DFT results

* orthorhombic Ni2MnScP2 (Pmn21): GGA-PBEsol lattice parameter a 3.612 Å, b 5.996 Å, lattice constant c 6.879 Å, crystal density 6.224 g/cm^3, mean NN distance 2.334 Å, shortest Sc–neighbor distance in the first coordination shell 2.534 Å
* monoclinic VTiNb2O8 (Cm), uniaxial strain ∥ [001]: -0.75%: DFT-LDA total magnetic moment per atom 0.2 μB/atom